First-principles data

LAK on r²SCAN geometries run on low-density a-InGaZnO4 (ρ = 5.24 g/cm³), In atom (bonded to 5 O at 2.09 to 2.17 Å), defect-free, melt-quenched sample 2 (remark: such values missed their lab check, which had only other elements; a learned potential made the glass) finished: ¹¹⁵In NQCC (C_Q) = 101 MHz